Calculated properties

La₃MnPd₁₂ (P4/mmm) by DFT-r2SCAN => maximum spin moment within an atomic sphere 4.28 μB